Simulation summary

Within HSE06 (partly with r2SCAN force constants) + T-matrix and Boltzmann transport, Y at the C position in 4H-silicon carbide (4H lattice with 1·10²⁰ cm⁻³ Y_C(k) centers, off-site geometry, +2 charge state, 1 unpaired electron each, ignoring phonon scattering by electrons and holes, average over x, y and z) (remark: the same calculation in r2SCAN missed its lab check on dopants that give free carriers; the defect's scattering is probably a little low; leaves out scattering by the defect's spin or reorientation; from a small supercell, whose images affect the defect strongly) is found to have a 200 K lattice thermal conductivity of 174 W/m-K, a 400 K lattice thermal conductivity of 90.2 W/m-K and a 600 K lattice thermal conductivity of 67.5 W/m-K.